DFT results

AlGaY2N4 (No. 12), uniaxial [010] strain of -0.5%; DFT (r2SCAN) (remark: doubtful); electron effective mass m* 0.38 m_0